Calculated properties

[PBEsol+D3(BJ)] beryllium zinc telluride (BeZn3Te4) in P-43m, cubic, -0.75% equibiaxial strain in (111): lowest zone-centre optic mode frequency (negative when imaginary) = 51.14 cm^-1, mean electronic dielectric constant ε∞ = 8.596, mean long-wavelength refractive index = 2.932, Δn (ne − no) = 0.016
[DFT (r2SCAN)] yttrium nickel germanide (YNi4Ge) in Cmmm, orthorhombic: lowest zone-centre optic mode frequency (negative when imaginary) = 108.0 cm^-1
[DFT-PBEsol] ordered Cs1.5Na0.5Mo0.5W0.5O4 in P3m1, trigonal, +1% equibiaxial strain in (0001): lowest zone-centre optic mode frequency (negative when imaginary) = 22.77 cm^-1, mean electronic dielectric constant ε∞ = 2.866, mean long-wavelength refractive index = 1.693, Δn (ne − no) = 0.041
[hybrid DFT (HSE06)] magnesium hafnium nitride (MgHf3N4) in Pm-3m, cubic, sheared by +1.2% between the [001] and [110] axes: lowest zone-centre optic mode frequency (negative when imaginary) = 143.2 cm^-1